DFT results

## Li2Y4Sc2N7 (space group R-3m)
r2SCAN results
formation energy per atom: -1.62 eV per atom

## monoclinic Al10 Li5 N20 Nb3 V2 (space group P21), (102) surface
r2SCAN results
remark: may be polar
surface energy: 1.90 J/m2

## cubic Hf3 Mg1 N4 (space group Pm-3m)
r2SCAN results
mass per unit volume: 11.37 g cm⁻³
E_hull (compound itself excluded from the hull): -15 meV atom⁻¹
total density of states (TDOS) at EF: 0.14 per eV per atom

## cubic Ca6 Mg2 O1 (space group Fm-3m)
r²SCAN with the coupling to phonons results
Sommerfeld constant from r2SCAN with any spin-orbit coupling correction included: 27.92 mJ/(mol K²)

## AgCuMgAlSe4 (space group I-4)
r²SCAN+rVV10 results
shear modulus G: 12 GPa
Young's modulus (Y): 33 GPa

## trigonal As4 Ga4 Si1 (space group P31m)
r2SCAN results
volume per atom: 22.5 Å^3/atom

## Sr2AgHg2V3O12 (space group I41/acd)
r2SCAN results
shear modulus G: 19 GPa
Young's modulus (Y): 53 GPa

## rhombohedral Al1 Bi1 Sc1 Te3 (space group R-3m)
r²SCAN+D4 results
volume per atom: 33.3 Å^3/atom